r2SCAN+rVV10 predicts that Ca-doped tetragonal (P42/nmc) Hf0.5Zr0.5O2 with Ca on 3.12% of cation sites and compensating vacancies on 1.56% of O sites (in-plane cell vectors of the polar phase's (111) plane scaled by +2% biaxial strain, own orientation of lowest energy, one special quasi-random Zr16Hf15CaO63 cell) (remark: not checked against measurements; the tetragonal cell is distorted, and is tetragonal only on average) has a mean optical permittivity of 4.83.
r2SCAN ΔSCF on r2SCAN+rVV10 geometries gives a C atom (in C3H9Si; bonded to 3 H and Si; one of 3 alike) of reacted SiMe3Cl (split into C3H9Si (on O) and Cl (on Zn)) on hydroxylated wurtzite ZnO(0001), with 5.6 bridging OH per nm² (coverage 0.92 per nm²) (remark: its lab check passed, but had no case like this; the slab has an unscreened polarization field; the slab's own field lowers the top's lines by roughly 0.2 eV against the substrate's; other products may be lower) a core-level C 1s binding energy (from the vacuum level of the adsorbate-free surface, calibrated to one measured line) of 287.34 eV.
HSE predicts that the Al_{Ga}–O_{i} pair in β-gallium(III) oxide (most stable geometry for each charge state) (remark: it may have changed its form; not checked against measurements) has a change in formation energy at -2% biaxial strain in the (001) plane (charge -2, Fermi level at the valence band top) of 73 meV and a change in formation energy at +2% biaxial strain in the (001) plane (charge -2, Fermi level at the valence band top) of -443 meV.
r2SCAN-D4/SMD//B3LYP-D4 predicts that the oxidation of the Ge–H bond in the SiGe cluster model Ge(SiH3)2F–H by H2O2 in aqueous solution (multistep oxidation in 1 M etchant with 3 extra explicit solvent waters) (remark: this method missed its lab check) has a Gibbs energy of the reactant complex relative to the separated reactants (25 °C) of 20.4 kJ/mol, a Gibbs energy of the first transition state relative to the separated reactants (Ge-O forms and 2 H transfers, 25 °C) of 49.1 kJ/mol, a Gibbs energy of the intermediate relative to the separated reactants (adduct, 25 °C) of 49.4 kJ/mol, a Gibbs energy of the second transition state relative to the separated reactants (Ge-O forms, H-O forms, Ge-H breaks and O-O breaks, 25 °C) of 98.4 kJ/mol and a Gibbs energy of the product complex relative to the separated reactants (25 °C) of -358.5 kJ/mol.